Relaxed structures from a DFT study of Co on Al's site at the threading edge (a-type) dislocation in AlN (P63mc)

They can include metastable forms and reference structures, such as a clean host or a free molecule. Learned potentials proposed many of the starting structures, and made any amorphous part.

The defect in the dipole's cell (Al339CoN340, charge +2, net moment 4 μB), relaxed in r2SCAN:
680
Lattice="26.4386 0 -0.0002 1.6211 26.9622 -0.0001 0 0 9.9566" pbc="T T T"
Al 18.089 19.35 0.01
Al 16.791 22.189 0.005
Al 18.673 24.72 0.007
N 19.842 22.082 1.64
N 9.001 9.068 1.833
N 22.242 16.2 1.837
N 23.634 18.923 1.826
N 22.15 0.142 1.901
N 18.88 0.198 1.904
N 25.448 0.234 1.9
N 2.337 0.407 1.898
N 15.549 0.402 1.901
N 5.66 0.586 1.899
N 12.234 0.593 1.901
N 8.95 0.675 1.901
N 20.543 2.822 1.896
N 23.775 2.819 1.896
N 0.606 2.915 1.897
N 17.294 2.918 1.899
N 3.923 3.085 1.9
N 13.986 3.107 1.901
N 7.283 3.299 1.904
N 10.633 3.318 1.904
N 18.99 5.53 1.893
N 22.17 5.476 1.89
N 25.357 5.505 1.892
N 2.144 5.623 1.898
N 15.781 5.662 1.899
N 5.438 5.837 1.909
N 12.493 5.888 1.909
N 9.008 6.268 1.932
N 20.657 8.194 1.882
N 23.725 8.17 1.881
N 26.787 8.248 1.881
N 17.614 8.31 1.883
N 3.359 8.431 1.88
N 14.631 8.503 1.88
N 6.245 8.719 1.86
N 11.766 8.781 1.855
N 22.207 10.876 1.872
N 25.199 10.908 1.871
N 19.228 10.981 1.875
N 1.713 11.083 1.875
N 16.298 11.19 1.879
N 4.617 11.341 1.873
N 13.393 11.41 1.872
N 7.505 11.613 1.862
N 10.496 11.637 1.861
N 20.747 13.628 1.866
N 23.701 13.561 1.86
N 26.625 13.731 1.868
N 17.854 13.89 1.88
N 3.087 13.993 1.874
N 14.93 14.078 1.877
N 6.008 14.223 1.87
N 9.002 14.314 1.869
N 11.999 14.26 1.871
N 25.128 16.348 1.855
N 1.561 16.649 1.874
N 19.411 16.595 1.883
N 16.466 16.756 1.88
N 4.496 16.863 1.874
N 13.513 16.913 1.878
N 7.489 16.979 1.874
N 10.51 16.994 1.876
N 21.071 19.312 1.892
N 26.389 19.291 1.871
N 18.08 19.409 1.881
N 2.893 19.495 1.876
N 5.917 19.623 1.879
N 15.093 19.563 1.884
N 8.983 19.679 1.88
N 12.051 19.658 1.882
N 24.055 21.759 1.904
N 27.38 22.025 1.894
N 4.171 22.201 1.89
N 16.82 22.167 1.896
N 7.363 22.308 1.888
N 10.531 22.338 1.889
N 13.683 22.288 1.891
N 22.113 24.407 1.911
N 25.477 24.497 1.906
N 2.388 24.701 1.897
N 18.709 24.68 1.909
N 5.684 24.871 1.895
N 15.416 24.859 1.898
N 8.939 24.972 1.895
N 12.17 24.968 1.896
Al 22.244 17.912 2.449
Al 18.312 21.165 2.432
Al 20.351 23.782 2.427
Al 18.908 2.021 2.475
Al 22.158 1.961 2.475
Al 25.427 2.036 2.476
Al 2.293 2.197 2.478
Al 15.604 2.203 2.478
Al 5.627 2.381 2.479
Al 12.277 2.397 2.478
Al 8.958 2.483 2.48
Al 20.571 4.627 2.476
Al 23.767 4.621 2.476
Al 0.55 4.708 2.479
Al 17.363 4.722 2.478
Al 3.818 4.867 2.485
Al 14.102 4.897 2.482
Al 7.153 5.069 2.514
Al 10.742 5.106 2.499
Al 19.102 7.33 2.479
Al 22.185 7.274 2.477
Al 25.279 7.301 2.478
Al 1.915 7.413 2.482
Al 16.053 7.459 2.481
Al 4.923 7.601 2.484
Al 13.071 7.65 2.479
Al 7.767 7.896 2.48
Al 10.265 7.931 2.48
Al 20.691 9.986 2.477
Al 23.712 9.96 2.475
Al 26.723 10.041 2.477
Al 17.703 10.11 2.479
Al 3.246 10.231 2.478
Al 14.768 10.31 2.478
Al 6.149 10.507 2.477
Al 11.869 10.56 2.477
Al 9.006 10.773 2.481
Al 22.21 12.653 2.473
Al 25.205 12.685 2.472
Al 19.236 12.768 2.477
Al 1.709 12.877 2.474
Al 16.33 12.996 2.476
Al 4.614 13.136 2.475
Al 13.41 13.201 2.477
Al 7.525 13.37 2.479
Al 10.488 13.392 2.479
Al 23.722 15.314 2.469
Al 20.734 15.392 2.475
Al 26.644 15.511 2.471
Al 17.879 15.695 2.476
Al 3.092 15.788 2.474
Al 14.941 15.869 2.478
Al 6.021 16 2.477
Al 11.99 16.035 2.478
Al 9.002 16.085 2.477
Al 25.106 18.105 2.465
Al 1.49 18.443 2.474
Al 19.53 18.414 2.476
Al 16.535 18.537 2.484
Al 4.441 18.647 2.475
Al 13.541 18.695 2.477
Al 7.463 18.759 2.475
Al 10.508 18.774 2.476
Al 22.753 20.435 2.46
Al 25.859 21.021 2.46
Al 2.621 21.263 2.468
Al 15.204 21.343 2.478
Al 5.798 21.403 2.471
Al 12.087 21.442 2.475
Al 8.952 21.462 2.473
Al 23.855 23.565 2.476
Al 27.218 23.803 2.473
Al 4.079 23.982 2.472
Al 16.998 23.953 2.479
Al 7.331 24.095 2.473
Al 10.547 24.127 2.475
Al 13.757 24.077 2.475
Al 22.136 26.268 2.475
Al 25.443 26.312 2.475
Al 2.333 26.49 2.475
Al 18.789 26.482 2.478
Al 5.651 26.661 2.475
Al 15.469 26.657 2.476
Al 8.938 26.767 2.475
Al 12.193 26.767 2.476
N 7.75 7.823 4.345
N 10.281 7.852 4.342
N 9.01 10.738 4.337
N 23.73 15.289 4.342
N 22.237 17.856 4.308
N 25.093 18.095 4.333
N 18.418 21.198 4.344
N 20.355 23.711 4.344
N 18.902 2.034 4.388
N 22.155 1.974 4.387
N 25.429 2.061 4.386
N 2.3 2.23 4.388
N 15.602 2.224 4.389
N 5.641 2.419 4.393
N 12.273 2.425 4.393
N 8.961 2.512 4.395
N 20.569 4.636 4.381
N 23.767 4.633 4.38
N 0.552 4.728 4.382
N 17.363 4.734 4.384
N 3.826 4.896 4.389
N 14.101 4.918 4.389
N 7.207 5.127 4.401
N 10.723 5.144 4.398
N 19.103 7.325 4.371
N 22.185 7.273 4.371
N 25.278 7.301 4.37
N 1.913 7.408 4.37
N 16.058 7.447 4.37
N 4.916 7.582 4.364
N 13.084 7.625 4.363
N 20.686 9.974 4.365
N 23.714 9.951 4.363
N 26.733 10.027 4.364
N 17.693 10.09 4.367
N 3.259 10.208 4.366
N 14.76 10.284 4.368
N 6.16 10.475 4.359
N 11.864 10.529 4.357
N 22.206 12.638 4.357
N 19.217 12.744 4.362
N 25.219 12.667 4.356
N 1.728 12.855 4.362
N 16.314 12.971 4.368
N 4.634 13.11 4.362
N 13.397 13.178 4.364
N 7.537 13.347 4.354
N 10.483 13.369 4.354
N 20.712 15.362 4.352
N 26.656 15.494 4.354
N 17.865 15.67 4.368
N 3.106 15.767 4.363
N 14.935 15.855 4.369
N 6.032 15.983 4.361
N 11.985 16.021 4.363
N 9.005 16.072 4.361
N 1.48 18.425 4.363
N 19.514 18.374 4.368
N 16.555 18.542 4.377
N 4.439 18.638 4.368
N 13.549 18.691 4.372
N 7.464 18.755 4.368
N 10.512 18.771 4.37
N 22.648 20.533 4.382
N 25.816 21.034 4.392
N 2.604 21.272 4.383
N 5.794 21.413 4.379
N 12.101 21.449 4.379
N 15.243 21.351 4.384
N 8.956 21.471 4.377
N 23.829 23.594 4.402
N 27.207 23.829 4.389
N 4.077 24.007 4.385
N 17.021 23.963 4.394
N 7.334 24.116 4.383
N 10.554 24.144 4.383
N 13.77 24.091 4.386
N 22.123 26.266 4.396
N 25.439 26.337 4.391
N 2.334 26.523 4.387
N 18.794 26.492 4.389
N 5.658 26.694 4.388
N 15.473 26.678 4.39
N 8.943 26.793 4.388
N 12.197 26.789 4.389
Al 5.422 5.84 4.948
Al 12.514 5.887 4.943
Al 8.998 6.283 4.87
Al 18.881 0.236 4.968
Al 22.159 0.17 4.964
Al 25.455 0.265 4.964
Al 2.341 0.437 4.965
Al 15.543 0.435 4.968
Al 5.661 0.61 4.964
Al 12.229 0.616 4.965
Al 8.948 0.691 4.963
Al 20.546 2.846 4.964
Al 23.779 2.842 4.963
Al 0.608 2.941 4.963
Al 17.296 2.945 4.963
Al 3.921 3.11 4.963
Al 13.987 3.131 4.962
Al 7.284 3.322 4.959
Al 10.632 3.336 4.957
Al 18.998 5.542 4.961
Al 22.172 5.489 4.962
Al 25.354 5.519 4.961
Al 2.132 5.635 4.96
Al 15.796 5.671 4.958
Al 20.659 8.192 4.963
Al 23.725 8.171 4.963
Al 26.783 8.246 4.964
Al 17.62 8.303 4.964
Al 3.35 8.424 4.966
Al 14.642 8.491 4.965
Al 6.242 8.707 4.963
Al 11.768 8.765 4.961
Al 9.005 9.031 4.965
Al 22.206 10.866 4.965
Al 25.205 10.897 4.964
Al 19.222 10.964 4.966
Al 1.721 11.069 4.964
Al 16.292 11.169 4.964
Al 4.626 11.326 4.964
Al 13.387 11.393 4.965
Al 7.516 11.596 4.967
Al 10.489 11.619 4.967
Al 23.709 13.541 4.964
Al 20.737 13.602 4.966
Al 26.639 13.715 4.962
Al 17.841 13.859 4.964
Al 3.103 13.973 4.962
Al 14.918 14.057 4.967
Al 6.023 14.207 4.965
Al 11.987 14.244 4.966
Al 9.003 14.303 4.965
Al 22.243 16.165 4.96
Al 25.13 16.332 4.96
Al 19.402 16.542 4.966
Al 1.571 16.627 4.963
Al 16.461 16.733 4.971
Al 4.504 16.847 4.966
Al 13.504 16.897 4.969
Al 7.491 16.97 4.966
Al 10.506 16.985 4.967
Al 23.589 18.905 4.95
Al 21.11 19.132 4.993
Al 26.362 19.265 4.969
Al 18.111 19.39 4.976
Al 2.879 19.481 4.97
Al 15.096 19.549 4.976
Al 5.912 19.619 4.968
Al 8.979 19.677 4.967
Al 12.049 19.652 4.969
Al 24.043 21.764 4.967
Al 27.37 22.036 4.967
Al 4.166 22.213 4.967
Al 16.839 22.173 4.97
Al 7.361 22.318 4.966
Al 10.531 22.345 4.967
Al 13.688 22.293 4.971
Al 22.138 24.438 4.96
Al 25.49 24.529 4.967
Al 2.39 24.729 4.966
Al 18.698 24.718 4.968
Al 5.685 24.893 4.965
Al 15.407 24.882 4.971
Al 8.938 24.987 4.965
Al 12.167 24.983 4.966
Al 19.872 22.097 5.101
N 6.245 8.719 6.838
N 11.765 8.781 6.834
N 9.001 9.068 6.811
N 22.207 10.876 6.85
N 25.199 10.907 6.849
N 7.505 11.613 6.84
N 10.496 11.637 6.839
N 20.747 13.625 6.844
N 23.702 13.558 6.838
N 26.625 13.732 6.846
N 6.009 14.223 6.848
N 9.002 14.314 6.848
N 11.999 14.26 6.85
N 22.246 16.193 6.816
N 25.127 16.35 6.833
N 23.633 18.931 6.805
N 26.39 19.292 6.849
N 22.149 0.142 6.879
N 18.881 0.204 6.884
N 25.447 0.234 6.878
N 2.337 0.407 6.876
N 15.55 0.403 6.879
N 5.66 0.586 6.877
N 12.235 0.593 6.879
N 8.95 0.675 6.88
N 20.543 2.824 6.874
N 23.774 2.819 6.874
N 0.606 2.915 6.875
N 17.294 2.919 6.878
N 3.923 3.085 6.878
N 13.986 3.107 6.879
N 7.283 3.298 6.882
N 10.633 3.317 6.882
N 18.99 5.531 6.871
N 22.17 5.477 6.868
N 25.357 5.505 6.87
N 2.144 5.623 6.876
N 15.781 5.663 6.878
N 5.438 5.837 6.887
N 12.493 5.889 6.887
N 9.008 6.268 6.91
N 20.657 8.194 6.86
N 23.725 8.17 6.859
N 26.787 8.248 6.86
N 17.614 8.31 6.862
N 3.359 8.431 6.859
N 14.631 8.503 6.859
N 19.228 10.98 6.854
N 1.713 11.083 6.853
N 16.297 11.189 6.858
N 4.617 11.341 6.851
N 13.393 11.411 6.851
N 17.853 13.887 6.859
N 3.087 13.993 6.852
N 14.93 14.079 6.855
N 1.561 16.65 6.852
N 19.406 16.585 6.863
N 16.467 16.758 6.858
N 4.496 16.863 6.852
N 13.513 16.914 6.856
N 7.489 16.979 6.853
N 10.51 16.995 6.854
N 21.075 19.243 6.862
N 18.091 19.422 6.859
N 2.893 19.495 6.855
N 5.918 19.623 6.857
N 15.096 19.563 6.864
N 8.983 19.679 6.859
N 12.052 19.658 6.86
N 24.049 21.76 6.884
N 19.953 22.019 6.891
N 27.378 22.025 6.872
N 4.171 22.201 6.868
N 16.846 22.156 6.869
N 7.364 22.308 6.866
N 10.533 22.338 6.867
N 13.69 22.287 6.869
N 22.103 24.408 6.889
N 25.475 24.498 6.885
N 2.387 24.701 6.875
N 18.724 24.683 6.88
N 5.684 24.871 6.873
N 15.42 24.857 6.877
N 8.939 24.971 6.873
N 12.171 24.967 6.874
Al 23.724 15.311 7.448
Al 26.644 15.512 7.449
Al 22.253 17.902 7.441
Al 25.104 18.109 7.442
Al 22.717 20.445 7.438
Al 25.853 21.021 7.44
Al 18.379 21.185 7.421
Al 2.62 21.263 7.446
Al 15.221 21.346 7.449
Al 5.798 21.403 7.449
Al 23.845 23.568 7.449
Al 20.35 23.727 7.428
Al 27.216 23.803 7.45
Al 17.012 23.948 7.443
Al 22.132 26.262 7.449
Al 18.907 2.022 7.455
Al 22.158 1.96 7.453
Al 25.426 2.036 7.454
Al 2.293 2.197 7.456
Al 15.605 2.203 7.455
Al 5.627 2.381 7.458
Al 12.278 2.396 7.456
Al 8.959 2.483 7.458
Al 20.571 4.628 7.455
Al 23.767 4.621 7.454
Al 0.55 4.708 7.457
Al 17.363 4.723 7.456
Al 3.818 4.867 7.463
Al 14.102 4.897 7.46
Al 7.153 5.069 7.492
Al 10.742 5.106 7.477
Al 19.102 7.33 7.457
Al 22.185 7.274 7.455
Al 25.279 7.301 7.456
Al 1.915 7.413 7.46
Al 16.052 7.459 7.459
Al 4.923 7.601 7.462
Al 13.071 7.65 7.458
Al 7.767 7.896 7.459
Al 10.265 7.931 7.458
Al 20.691 9.985 7.455
Al 23.712 9.959 7.454
Al 26.724 10.041 7.455
Al 17.703 10.11 7.457
Al 3.245 10.231 7.457
Al 14.768 10.31 7.456
Al 6.149 10.507 7.455
Al 11.869 10.56 7.455
Al 9.006 10.773 7.46
Al 22.21 12.652 7.451
Al 25.206 12.684 7.451
Al 19.235 12.767 7.456
Al 1.709 12.877 7.452
Al 16.329 12.995 7.455
Al 4.614 13.136 7.453
Al 13.41 13.201 7.455
Al 7.525 13.37 7.457
Al 10.488 13.392 7.458
Al 20.734 15.39 7.453
Al 17.876 15.691 7.457
Al 3.092 15.788 7.452
Al 14.942 15.87 7.455
Al 6.021 16 7.455
Al 11.99 16.035 7.456
Al 9.002 16.085 7.456
Al 1.489 18.443 7.453
Al 19.528 18.404 7.458
Al 16.545 18.544 7.454
Al 4.441 18.647 7.453
Al 13.544 18.696 7.456
Al 7.463 18.759 7.453
Al 10.509 18.775 7.454
Al 12.091 21.442 7.452
Al 8.953 21.462 7.451
Al 4.079 23.982 7.45
Al 7.331 24.095 7.451
Al 10.548 24.127 7.452
Al 13.76 24.076 7.453
Al 25.442 26.312 7.452
Al 2.333 26.49 7.453
Al 18.792 26.476 7.453
Al 5.651 26.661 7.453
Al 15.472 26.656 7.453
Al 8.938 26.767 7.453
Al 12.194 26.766 7.454
N 19.103 7.325 9.35
N 22.185 7.273 9.349
N 25.278 7.302 9.349
N 1.913 7.408 9.348
N 16.058 7.447 9.349
N 4.916 7.582 9.343
N 13.084 7.625 9.341
N 7.75 7.823 9.323
N 10.281 7.852 9.32
N 20.686 9.974 9.343
N 23.714 9.951 9.342
N 26.733 10.027 9.342
N 17.693 10.09 9.345
N 3.259 10.208 9.344
N 14.76 10.284 9.346
N 6.16 10.475 9.337
N 11.864 10.529 9.335
N 9.01 10.738 9.315
N 22.206 12.639 9.336
N 19.217 12.744 9.341
N 25.218 12.668 9.334
N 1.728 12.854 9.34
N 16.315 12.971 9.347
N 4.634 13.11 9.341
N 13.396 13.176 9.342
N 7.537 13.346 9.332
N 10.482 13.368 9.332
N 23.728 15.292 9.321
N 20.713 15.362 9.33
N 26.657 15.492 9.332
N 17.868 15.673 9.35
N 3.106 15.766 9.341
N 14.931 15.85 9.346
N 6.032 15.983 9.34
N 11.984 16.02 9.342
N 9.004 16.072 9.339
N 22.221 17.867 9.303
N 25.097 18.089 9.31
N 1.482 18.425 9.342
N 4.439 18.638 9.346
N 7.463 18.755 9.347
N 10.51 18.77 9.348
N 18.902 2.033 9.368
N 22.157 1.977 9.365
N 25.429 2.062 9.364
N 2.3 2.23 9.366
N 15.601 2.227 9.367
N 5.641 2.419 9.371
N 12.272 2.426 9.371
N 8.96 2.512 9.373
N 20.569 4.636 9.359
N 23.768 4.634 9.358
N 0.552 4.728 9.361
N 17.363 4.734 9.362
N 3.826 4.897 9.368
N 14.1 4.919 9.367
N 7.207 5.127 9.379
N 10.722 5.144 9.376
N 19.52 18.39 9.353
N 16.541 18.529 9.35
N 13.544 18.69 9.351
N 22.689 20.511 9.355
N 25.825 21.034 9.37
N 18.306 21.155 9.371
N 2.606 21.272 9.361
N 5.794 21.413 9.357
N 12.094 21.448 9.356
N 15.221 21.351 9.358
N 8.954 21.471 9.355
N 23.837 23.594 9.38
N 20.375 23.807 9.399
N 27.209 23.83 9.367
N 4.077 24.007 9.363
N 17.009 23.965 9.366
N 7.334 24.116 9.361
N 10.553 24.144 9.361
N 13.765 24.092 9.364
N 22.132 26.274 9.373
N 25.441 26.337 9.37
N 2.335 26.523 9.366
N 18.786 26.491 9.37
N 5.658 26.694 9.366
N 15.47 26.681 9.368
N 8.943 26.794 9.366
N 12.196 26.79 9.367
Al 8.998 6.283 9.849
Al 18.88 0.231 9.942
Al 22.164 0.176 9.941
Al 25.457 0.266 9.942
Al 2.341 0.438 9.943
Al 15.54 0.438 9.944
Al 5.661 0.61 9.942
Al 12.228 0.618 9.942
Al 8.948 0.691 9.942
Al 20.546 2.845 9.942
Al 23.78 2.844 9.941
Al 0.608 2.942 9.941
Al 17.295 2.944 9.941
Al 3.921 3.111 9.941
Al 13.987 3.131 9.94
Al 7.284 3.322 9.937
Al 10.631 3.337 9.935
Al 18.998 5.542 9.939
Al 22.172 5.489 9.94
Al 25.354 5.52 9.939
Al 2.132 5.636 9.938
Al 15.797 5.671 9.936
Al 5.422 5.84 9.927
Al 12.513 5.887 9.922
Al 20.659 8.192 9.942
Al 23.725 8.171 9.941
Al 26.783 8.247 9.942
Al 17.62 8.303 9.943
Al 3.35 8.424 9.944
Al 14.642 8.491 9.943
Al 6.242 8.707 9.942
Al 11.768 8.764 9.94
Al 9.005 9.031 9.943
Al 22.206 10.866 9.943
Al 25.205 10.898 9.942
Al 19.222 10.964 9.944
Al 1.721 11.069 9.942
Al 16.292 11.169 9.943
Al 4.626 11.326 9.942
Al 13.386 11.392 9.944
Al 7.516 11.596 9.945
Al 10.489 11.619 9.945
Al 23.708 13.543 9.942
Al 20.737 13.604 9.944
Al 26.64 13.714 9.94
Al 17.842 13.861 9.942
Al 3.103 13.973 9.941
Al 14.917 14.055 9.945
Al 6.022 14.207 9.943
Al 11.987 14.244 9.945
Al 9.002 14.303 9.943
Al 22.24 16.172 9.938
Al 25.132 16.33 9.938
Al 1.571 16.627 9.941
Al 19.41 16.552 9.94
Al 16.456 16.725 9.949
Al 4.504 16.847 9.944
Al 13.502 16.896 9.947
Al 7.491 16.97 9.944
Al 10.505 16.985 9.945
Al 23.593 18.9 9.92
Al 21.119 19.215 9.95
Al 26.363 19.264 9.946
Al 2.88 19.481 9.948
Al 5.911 19.619 9.946
Al 8.978 19.677 9.945
Al 12.046 19.652 9.947
Al 24.047 21.754 9.934
Al 27.373 22.036 9.944
Al 4.166 22.213 9.945
Co 19.745 22.158 9.874
Al 7.36 22.318 9.944
Al 10.527 22.345 9.945
Al 13.675 22.294 9.947
Al 25.495 24.528 9.944
Al 2.392 24.729 9.945
Al 5.685 24.894 9.944
Al 15.401 24.888 9.945
Al 8.937 24.988 9.943
Al 12.164 24.985 9.944
Al 15.089 19.549 9.95
Al 22.179 24.456 9.952
